MgZn2-type TbTc2, (10-10) surface plane, top layer Tb2Tc, then 2 Tc by DFT-r2SCAN => azimuthally averaged tensile surface stress 2.7 N/m
TiNbO4 (space group Cm), (010) surface plane, top layer O, then 2 O by DFT-r2SCAN => azimuthally averaged tensile surface stress 0.8 N/m
MgPd5 (space group Cmmm), (010) surface plane, top layer 2 Pd, then MgPd by DFT-r2SCAN => azimuthally averaged tensile surface stress 1.9 N/m
CoTi2S4 (space group C2/m), (100) surface, ending in half a plane of Co over 2 S by DFT-r2SCAN => azimuthally averaged tensile surface stress -0.7 N/m
Zr3O (space group R32), (10-10) surface, ending in Zr3O over Zr3O by DFT-r2SCAN => azimuthally averaged tensile surface stress 1.6 N/m
WNiP (space group P-62m), (10-10) surface plane, top layer W, then P by DFT-r2SCAN => azimuthally averaged tensile surface stress 3.7 N/m
ZrTi2N4 (space group Cmcm), (001) surface plane, top layer a half layer of ZrN, then N by DFT-r2SCAN => azimuthally averaged tensile surface stress -3.6 N/m
orthorhombic nickel diselenide, (110) surface plane, top layer Se, then Se and 2 Ni by DFT-r2SCAN => azimuthally averaged tensile surface stress 2.1 N/m
SrCu2S2 (space group Pnma), (210) surface plane, top layer S, then S and Sr by DFT-r2SCAN => azimuthally averaged tensile surface stress 0.0 N/m
HgGeS (space group Pmmn), (012) surface plane, top layer S, then Hg by r²SCAN+rVV10 => azimuthally averaged tensile surface stress 0.4 N/m
CaLaMg (space group P4/nmm), (001) surface plane, top layer Ca, then Mg by DFT-r2SCAN => azimuthally averaged tensile surface stress 0.9 N/m
Sr3YMg4 (space group P4/mmm), (100) surface plane, top layer a half layer of Mg, then Sr3Y by DFT-r2SCAN => azimuthally averaged tensile surface stress 0.6 N/m
ReFeP (space group Pnma), (001) surface, ending in Re over P by DFT-r2SCAN => azimuthally averaged tensile surface stress 2.2 N/m
Hf3BN2 (space group Immm), (010) surface plane, top layer Hf3BN2, then Hf3BN2 by DFT-r2SCAN => azimuthally averaged tensile surface stress 3.2 N/m
NiPt4 (space group I4/m), (110) surface plane, top layer a half layer of Ni, then Pt by DFT-r2SCAN => azimuthally averaged tensile surface stress 2.6 N/m
HfTi3N (space group Pmn21), (010) surface plane, top layer Hf, then Ti by DFT-r2SCAN => azimuthally averaged tensile surface stress 0.9 N/m
BaZnCl4 (space group Pbcn), (001) surface plane, top layer Cl, then Cl and BaZn by r²SCAN+rVV10 => azimuthally averaged tensile surface stress 0.4 N/m
MnGa3 (space group P42/mnm), (100) surface plane, top layer a half layer of Ga, then Mn by DFT-r2SCAN => azimuthally averaged tensile surface stress 0.6 N/m
La6SnP4 (space group Cmcm), (010) surface plane, top layer 2 La, then LaSn by r²SCAN+rVV10 => azimuthally averaged tensile surface stress -0.6 N/m
TcAl6 (space group Cmcm), (110) surface plane, top layer Al, then 2 Al by DFT-r2SCAN => azimuthally averaged tensile surface stress 0.3 N/m
ZrCu2Zn (space group Fm-3m), (110) surface plane, top layer ZrCu2Zn, then ZrCu2Zn by DFT-r2SCAN => azimuthally averaged tensile surface stress 2.0 N/m
YGe3 (space group Cmcm), (131) surface plane, top layer 2 Ge, then Ge by DFT-r2SCAN => azimuthally averaged tensile surface stress 0.4 N/m
KNaThF6 (space group P-3), (0001) surface plane, top layer K, then 3 F by DFT-r2SCAN => azimuthally averaged tensile surface stress 0.0 N/m
Cu2ZrTe2S (space group C2/m), (40-1) surface plane, top layer Te, then a half layer of Cu and Te by DFT-r2SCAN => azimuthally averaged tensile surface stress 0.1 N/m
ScRu2Al (space group P4/mmm), (001) surface plane, top layer a half layer of Ru, then ScAl by DFT-r2SCAN => azimuthally averaged tensile surface stress -1.4 N/m
ZrCo4Zn (space group F-43m), (100) surface, ending in half a plane of Zn over 2 Co by DFT-r2SCAN => azimuthally averaged tensile surface stress 2.3 N/m
Nd4MgIr (space group F-43m), (110) surface plane, top layer Mg, then Ir, 5 Nd and Nd6Mg2Ir2 by DFT-r2SCAN => azimuthally averaged tensile surface stress 0.6 N/m
Ti2FeSi2 (space group C2/m), (20-1) surface, ending in Ti over Si, Ti and Si by DFT-r2SCAN => azimuthally averaged tensile surface stress 1.2 N/m
BaZn5 (space group Cmcm), (001) surface plane, top layer a half layer of Zn, then BaZn3 by DFT-r2SCAN => azimuthally averaged tensile surface stress 0.4 N/m
Sr8Mn2FeN8 (space group C2/m), (110) surface plane, top layer Sr, then N by DFT-r2SCAN => azimuthally averaged tensile surface stress 0.1 N/m
NiRu2Ga3 (space group Cmmm), (010) surface, ending in Ga over Ru by DFT-r2SCAN => azimuthally averaged tensile surface stress 3.8 N/m
Co6GaAl5 (space group Cmmm), (001) surface plane, top layer a half layer of GaAl2, then 3 Co by DFT-r2SCAN => azimuthally averaged tensile surface stress 3.0 N/m